Q: What does DFT-PBEsol give for CuPd$_{2}$Al$_{4}$ [Cmmm]?
A: The elastic Debye temperature is 441.9 K.

Q: What does DFT-r2SCAN give for Sc5InN6 [P2/m]?
A: The mean distance from the In site to its 6 nearest neighbours is 2.310 Å.